Formula, Case, Functional, Remark, C_Q(⁷¹Ga) [MHz]
low-density amorphous structure of InGaZnO4 at 4.75 grams per cubic centimetre, "Ga atom (bonded to 4 O at 1.80 to 1.86 Å), defect-free, melt-quenched sample 6", HSE06 on r²SCAN geometries, such values missed their lab check; a learned potential made the glass, 15.8